Within PBEsol, the (110) surface of SrCaAg2 [P4/mmm] (10.6 Å film) is found to have an electronic density of states near the Fermi level (within about 0.2 eV) of 0.724 states/eV per atom.
Co$_4$PdNi [P3m1, no. 156] was studied in r2SCAN (remark: without LO-TO splitting), where its highest-frequency Γ mode without LO–TO splitting equals 299 cm⁻¹.
A substitutional Mg impurity at the Zn site (4-fold site) in LaZn$_3$In [C2/m, no. 12] (1/18 substitution) was studied in vdW-DF2 (remark: doubtful: it includes the strain energy of another functional's geometry), where its ΔE$_{sub}$ equals -0.17 eV.
Within r2SCAN+D3(BJ), SiGe3S4 [C2] is found to have a formation enthalpy of -0.36 eV/atom.
BaSrCrO$_4$(010) [P2$_1$/m, no. 11] (11.5 Å thick) was studied in HSE06, where its theoretical E$_{gap}$ equals 3.08 eV.
Within r2SCAN+SOC, a substitutional La impurity at the Zr site in AlB2-type ZrB$_2$ (1/8 substitution) is found to have an electronic density of states near the Fermi level (within about 0.4 eV) of 0.120 states/eV per atom.
Within HSE06+D3(BJ), a substitutional Br impurity at the S site (site 4 of 7) in Hf$_3$TaS$_7$Se [P3m1, no. 156] (1/28 substitution) (remark: doubtful: it includes the strain energy of another functional's geometry) is found to have a ΔE$_{sub}$ of -0.48 eV.
Ti$_6$NO$_2$(11$\bar{2}$0) [P$\bar{3}$1m, no. 162] (7.7 Å thick) was studied in HSE06, where its electronic density of states near the Fermi level (within about 0.2 eV) equals 0.643 states/eV per atom.
A substitutional C impurity at the Ge site (site 1 of 5) in Sn$_5$Ge$_5$Si$_2$ [P3m1, no. 156] (1/15 substitution) was studied in PBEsol, where its ΔE$_{sub}$ equals 2.03 eV.
A sheet of MnS$_2$ [P6$_3$mc, no. 186] (number of layers: 2) was studied in r2SCAN+rVV10, where its magnetic moment per atom equals 1.00 μ_B/atom.
A neutral Zr-site vacancy in ZrNb$_5$N$_6$ [R32, no. 155] (relative to the pure elements, supercell of 48 atoms) was studied in r2SCAN+D3(BJ)-ATM+SOC (remark: doubtful: it includes the strain energy of another functional's geometry), where its defect formation enthalpy ΔH$_f$ equals 3.46 eV.
Within r2SCAN, In$_2$Ga$_4$As$_3$Sb$_3$(10$\bar{1}$0) [P31m, no. 157] (12.7 Å thick) is found to have an E$_{surf}$ of 0.49 J m-2.
Within r2SCAN, MgZn6S3Te4 [Cm] is found to have a lattice parameter a of 17.92 Å, a lattice constant b of 4.146 Å and a c of 10.12 Å.
Hf$_2$Co$_2$Au(100) [P4/mbm, no. 127] (10.4 Å thick) was studied in HLE17, where its E$_{vac}$ − E$_F$ equals 4.07 eV.
Within r2SCAN, CoAl$_2$Si$_2$(010) [C2/m, no. 12] (3.7 Å thick) is found to have an E$_{surf}$ of 1.53 J m-2.
Within HSE06, Zn$_5$S$_4$Te(100) [I$\bar{4}$, no. 82] (8.7 Å thick) is found to have a conduction band minimum below the vacuum level of 3.57 eV.
Within PBEsol, Ca$_5$ZnPb$_3$ [P6$_3$/mcm, no. 193] (remark: without LO-TO splitting) is found to have a highest-frequency Γ mode without LO–TO splitting of 229 cm⁻¹.
ZrRh$_5$Si [P4/mmm, no. 123] was studied in r2SCAN, where its electronic density of states near the Fermi level (within about 0.4 eV) equals 0.785 states/eV per atom.
Within r2SCAN, Co$_2$ZnGe [P4/mmm, no. 123] is found to have a theoretical E$_{gap}$ of 0.00 eV.
A neutral Pt-site vacancy in TiPtAu [I4mm, no. 107] (27-site supercell) was studied in HSEsol (remark: doubtful: the average over energy may be far from the value at the Fermi level itself, and can even change the other way), where its electronic density of states near the Fermi level (within about 0.4 eV) equals 0.308 states/eV per atom.
A substitutional N impurity at the O site (site 2 of 4) in Ba$_2$MnO$_3$ [C2/c, no. 15] (1/12 substitution) was studied in PBEsol (remark: not the ground state), where its total spin moment per cell equals 19 Bohr magnetons and its maximum atom-resolved spin moment equals 3.766 Bohr magnetons.
Within r2SCAN, a substitutional Mn impurity at the Fe site (site 2 of 4) in Hf$_3$Fe$_8$Sn [Cm, no. 8] (1/24 substitution) is found to have an electronic density of states near the Fermi level (within about 0.4 eV) of 0.559 states/eV per atom, a spin polarization P close to the Fermi level of -6.68 %, a total spin moment per cell of 45.47 Bohr magnetons and a maximum atom-resolved spin moment of 2.355 Bohr magnetons.
Ni substituting for V in HfV2H4 [I41/a] (25% Ni) was studied in HSE06, where its electronic density of states near the Fermi level (within about 0.4 eV) equals 0.308 states/eV per atom.
Within PBEsol, Mg$_4$PtSi$_2$(11$\bar{2}$0) [R$\bar{3}$m, no. 166] (8.8 Å thick) is found to have an E$_{surf}$ of 0.97 J m-2.